hybrid DFT (HSE06) run on tetragonal Pu2SbP in P4/mmm (remark: doubtful: it includes the strain energy of another functional's geometry) finished: ΔE_mix vs. Fm-3m PuSb and Fm-3m PuP = -28.53 meV atom⁻¹